Task: estimate the r2SCAN meta-GGA result for Ti4Rh2Pt2Cu3AgAl4 (I-42m).
Answer: volume per atom 14 A^3/atom

Q: What does MACE-MPA-0 (machine-learned potential) give for the (0 0 1) surface plane of LaZrCu (Cmcm) (9.9 Å thick)?
A: The E_surf is 1.0 J/m^2.

Q: What does HSE06 hybrid DFT give for the (001) surface of BeP2 (P41212) (4.2 Å film)?
A: The ionization potential is 5.9 eV.

Task: estimate the r2SCAN+SOC result for Ba2PdZn4Ge3 (C222).
Answer: DOS near EF (about ±0.4 eV) 0.256 states/eV per atom

Q: What does r2SCAN meta-GGA give for a neutral Y vacancy in Y2CSe (P63/mmc) (32-atom cell, chemical potentials of the pure elements)?
A: The formation energy is 7.2 eV.

Task: estimate the MS1 result for a neutral Al-on-Co antisite defect in TaCoAl2 (P4/mmm) (32-atom cell, chemical potentials of the pure elements) (remark: doubtful: it includes the strain energy of another functional's geometry).
Answer: formation energy 2.0 eV

Q: What does HSE06 hybrid DFT give for the (11-20) surface plane of LuPtP (P-6m2) (10.1 Å thick) (remark: doubtful: it includes the strain energy of another functional's geometry)?
A: The E_surf is 1.5 J/m^2.

Task: estimate the r2SCAN+rVV10 result for W substituting for Ti in ramsdellite TiO2 (Pnma) (1 in 8) (remark: doubtful: differences from other cells or methods may come from unequal k-meshes, smearings or other settings).
Answer: largest atomic spin magnetic moment 0.536 μB